First-principles data

crystal, symmetry, system, functional, density of states within about 0.4 eV of the Fermi level [states/eV per atom]
Ir2AuTe4, Fd-3m, "Br substituting for Te, 1 in 32", BEEF-vdW, 0.366